Calculated properties

Q: What does r2SCAN give for ZnGaAsS (R3m)?
A: The electronic contribution to the dielectric constant is 7.95, the vibrational part of the static dielectric constant is 3.02, the real part of the refractive index is 2.82, the birefringence Δn is 0.123, the normal-incidence reflectance below the band gap is 0.227 and the electronic polarizability is 14.2 Å³ per formula unit.

Task: estimate the r2SCAN result for RhPS (P213, #198).
Answer: maximum polar-mode LO frequency ωLO 473 cm^-1